First-principles data

With r2SCAN+rVV10, we obtain for the (010) surface of HfZr2N in Cmc21 a workfunction of 3.49 eV.
With PBEsol, we obtain for a (103) slab of orthorhombic YWC2 in Pnma, no. 62 a workfunction of 3.53 eV.
Calculations on the (111) surface of InSn3Te4 in P4/mmm with r2SCAN+rVV10 yield a workfunction of 4.32 eV.
Calculations on a (0001) slab of hexagonal Ru4Ir3 in P6_3/m, no. 176 with r2SCAN yield a workfunction of 5.33 eV.
Calculations on a (213) slab of tetragonal Pd3Cd in I4/mmm, no. 139 with r2SCAN yield a workfunction of 4.62 eV.
With r2SCAN, we obtain for a (211) slab of tetragonal Hf2Ga in I4/mcm, no. 140 a workfunction of 4.21 eV.
With r2SCAN, we obtain for a (101) slab of monoclinic La2Pt4B in C2/m, no. 12 a workfunction of 3.23 eV.
Calculations on a (40-3) slab of monoclinic Pd8Au2Hg in C2/m, no. 12 with r2SCAN yield a workfunction of 5.12 eV.
With LDA, we obtain for a (20-1) slab of monoclinic Y6C2N in C2/m, no. 12 a workfunction of 4.03 eV.
With r2SCAN, we obtain for the (112) surface of Ti2Si3 in Pmmn a workfunction of 4.48 eV.
Calculations on a (210) slab of orthorhombic Y3ZnC3 in Pmma, no. 51 with r2SCAN+D4 yield a workfunction of 2.78 eV.
With r2SCAN+rVV10, we obtain for a (001) slab of orthorhombic Y3SiN2 in Pmmn, no. 59 a workfunction of 2.75 eV.